* RhFe7Mn4Si4 in P-43m: r2SCAN (remark: doubtful) net spin moment 0.81 μB per atom
* Ni2CaO5 in Pmmn, (100) facet, slab thickness = 7.2 Å: r2SCAN maximum atom-resolved spin moment 0.696 Bohr magnetons
* Mn4Fe2GeSi in P-4m2: PET-OMat-S (machine-learned potential) mean atomic volume 11.3 A^3/atom
* TaZrC2 in C2/m, (010) facet, slab thickness = 4.8 Å: BLYP workfunction 3.02 eV
* B5PAs3Sb in R3m, (11-20) facet, slab thickness = 3.4 Å: MS-PBEl EA 3.98 eV
* GaPtTi in P63/mmc, Ta on the Ti site, 1-in-12 replacement: PBEsol energy of substitution 0.88 eV
* lanthanum diselenide in Pma2, Sb on the Se site (site 4 of 4), 1-in-16 replacement: TASK (remark: doubtful) total magnetic moment per cell 0.332 Bohr magnetons, maximum atom-resolved spin moment 0.051 Bohr magnetons
* ordered In0.25Al0.75As in P3m1, (11-20) facet, slab thickness = 8.2 Å: r2SCAN specific surface energy 0.66 J m-2